First-principles data

crystal  space group  method  volume [Å³/atom]
Sm₂Co₁₂Ni₉B₆  Fm3̄m  PBE  10.6
CoCu₂  Fm3̄m  PBEsol  13.3